First-principles data

At the r2SCAN+rVV10 level, Br1 Cl1 Pd1 (space group P2$_{1}$/c) shows a centre-to-centre layer separation in the crystal of 5.78 Å and a distance of closest approach between atoms of different layers of 3.21 Å.